Calculated properties

palladium platinum sulfide (PdPt3S4) in Fmmm; DFT (r2SCAN); mean distance from Pd to its 4 nearest neighbours 2.333 Å